Computed values

- ZrIr2/Ge(110): r2SCAN with HSE06 band edges (remark: this method failed its lab check) barrier height ΦBn 0.43 eV, barrier height ΦBp 0.22 eV
- Ti2C(111) [Fd-3m]/Ba5Nb4O15(0001) [P-3m1]: r2SCAN+rVV10 with HSE06 band edges (remark: this method failed a lab check: a barrier's change between two metals on one substrate) barrier height ΦBn 0.48 eV, barrier height ΦBp 3.62 eV
- P6/mmm TaB2(10-12) on Pa-3 MgTe2(100): r2SCAN+rVV10 with HSE06 band edges (remark: this method failed a lab check: a barrier's change between two metals on one substrate) barrier height ΦBn 0.77 eV, barrier height ΦBp 0.98 eV
- Fm-3m Ni(111) on Pnma GeS(100): r2SCAN+rVV10 with HSE06 band edges (remark: this method failed a lab check: a barrier's change between two metals on one substrate) barrier height ΦBn 0.64 eV, barrier height ΦBp 1.05 eV
- TaN(10-11) [P-62m]/Dy2O3(110) [Ia-3]: r2SCAN+rVV10 with HSE06 band edges (remark: this method failed a lab check: a barrier's change between two metals on one substrate; 4f levels left out) barrier height ΦBn 1.62 eV, barrier height ΦBp 3.87 eV
- TiSi2/BeTe(110): r2SCAN with HSE06 band edges (remark: this method failed a lab check: a barrier's change between two contacts on one III–V crystal; this method failed a lab check: a barrier's change between two nitrides or other such compounds on Si or Ge) barrier height ΦBn 1.87 eV, barrier height ΦBp 0.54 eV
- Ru(0001) [P6_3/mmc]/GaTe(20-1) [C2/m]: r2SCAN+rVV10 with HSE06 band edges (remark: this method failed a lab check: a barrier's change between two metals on one substrate) barrier height ΦBn 0.80 eV, barrier height ΦBp 0.85 eV
- Cr5B3(001) [I4/mcm]/AlGa3N4(010) [Cm] [wurtzite (11-20)]: r2SCAN+rVV10 with HSE06 band edges (remark: this method failed a lab check: a barrier's change between two metals on one substrate) barrier height ΦBn 1.08 eV, barrier height ΦBp 2.65 eV
- Ge channel with an a-Zr0.8Al0.2O1.9 dielectric: r2SCAN with hybrid band edges (remark: a learned potential made the glass; this method failed its lab check) CBO (Zr0.8Al0.2O1.9 minus Ge) 2.214 eV, VBO (barrier for holes from Ge into Zr0.8Al0.2O1.9) 2.964 eV
- MoP/4H-SiC(000-1): r2SCAN with HSE06 band edges (remark: this method failed its lab check) barrier height ΦBn -0.12 eV, barrier height ΦBp 3.26 eV
- RhBi/GaN(0001): r2SCAN with HSE06 band edges (remark: this method failed its lab check) barrier height ΦBn 0.66 eV, barrier height ΦBp 2.50 eV
- Pm-3m ScPd3(110) on C2/m MgV2O6(001): r2SCAN+rVV10 with HSE06 band edges (remark: this method failed a lab check: a barrier's change between two metals on one substrate) barrier height ΦBn 0.55 eV, barrier height ΦBp 3.43 eV
- Pm-3m Ba3SnO(100) on Pnma Ca2GeO4(010): r2SCAN+rVV10 with HSE06 band edges (remark: this method failed a lab check: a barrier's change between two metals on one substrate) barrier height ΦBn 0.44 eV, barrier height ΦBp 5.01 eV
- TiSi2(111) [Fddd]/MoSe2(0001) [P6_3/mmc]: r2SCAN+rVV10 with HSE06 band edges (remark: this method failed a lab check: a barrier's change between two metals on one substrate) barrier height ΦBn 0.59 eV, barrier height ΦBp 0.81 eV
- Sc2Pt on 3C-SiC(001): r2SCAN with HSE06 band edges (remark: this method failed its lab check) barrier height ΦBn 0.26 eV, barrier height ΦBp 1.96 eV
- HfGe/6H-SiC(0001): r2SCAN with HSE06 band edges (remark: this method failed its lab check) barrier height ΦBn 0.88 eV, barrier height ΦBp 2.03 eV
- Cu3Au(111) on BaSO4(100) (baryte structure): r2SCAN+rVV10 with HSE06 band edges barrier height ΦBn 3.56 eV
- LaSe/Si(111): r2SCAN with HSE06 band edges (remark: this method failed its lab check) barrier height ΦBn 0.80 eV, barrier height ΦBp 0.32 eV
- 1L MoS2 on an Al(100) electrode: r2SCAN+rVV10 with HSE06 band edges (remark: this method failed a lab check: a barrier's change between two contacts, against spectra) barrier height ΦBn 0.479 eV, barrier height ΦBp 1.599 eV
- VCoSi/AlN(000-1): r2SCAN with HSE06 band edges (remark: this method failed its lab check) barrier height ΦBn 2.68 eV, barrier height ΦBp 2.93 eV
- Fe3Si(111) [Fm-3m]/SrMg2Sb2(0001) [P-3m1]: r2SCAN+rVV10 with HSE06 band edges (remark: this method failed a lab check: a barrier's change between two metals on one substrate) barrier height ΦBn 0.59 eV, barrier height ΦBp 0.71 eV
- TiRh3/ZnO(10-10): r2SCAN with HSE06 band edges (remark: this method failed its lab check) barrier height ΦBn -0.11 eV, barrier height ΦBp 2.61 eV
- 1L MoSe2 channel with an a-AlO1.29N0.14 dielectric: r2SCAN with hybrid band edges (remark: a learned potential made the glass; this method failed its lab check) CBO (AlO1.29N0.14 minus MoSe2) 1.577 eV, VBO (barrier for holes from MoSe2 into AlO1.29N0.14) 3.103 eV
- Zr2InN(0001) [P6_3/mmc]/Te(10-10) [P3_121]: r2SCAN+rVV10 with HSE06 band edges (remark: this method failed a lab check: a barrier's change between two metals on one substrate) barrier height ΦBn 0.32 eV, barrier height ΦBp 0.09 eV
- IrSi/3C-SiC(110): r2SCAN with HSE06 band edges (remark: this method failed its lab check) barrier height ΦBn 1.10 eV, barrier height ΦBp 1.12 eV
- ThNi2(10-11) [P6/mmm]/As2Te3(100) [C2/m]: r2SCAN+rVV10 with HSE06 band edges (remark: this method failed a lab check: a barrier's change between two metals on one substrate) barrier height ΦBn 0.22 eV, barrier height ΦBp 0.44 eV
- TiSi/Si(111), with Mo segregated at the interface: r2SCAN with HSE06 band edges (remark: this method failed its lab check) barrier height ΦBn 0.40 eV, barrier height ΦBp 0.72 eV
- 1L arsenene on a Bi(0001) electrode: r2SCAN+rVV10 with HSE06 band edges (remark: this method failed a lab check: a barrier's change between two contacts, against spectra) barrier height ΦBn 0.528 eV, barrier height ΦBp 1.577 eV
- Rh(001) bonded to Ta2O5(111): r2SCAN+rVV10 with HSE06 band edges barrier height ΦBn 1.57 eV
- Mg(0001) on MgSiN2(100) (β-NaFeO2 structure): r2SCAN+rVV10 with HSE06 band edges barrier height ΦBn 2.85 eV
- Nb(110) [Im-3m]/P(010) [Cmce]: r2SCAN+rVV10 with HSE06 band edges (remark: this method failed a lab check: a barrier's change between two metals on one substrate) barrier height ΦBn -0.06 eV, barrier height ΦBp 0.45 eV
- PdCu3/AlAs(001): r2SCAN with HSE06 band edges (remark: this method failed its lab check) barrier height ΦBn 0.96 eV, barrier height ΦBp 1.04 eV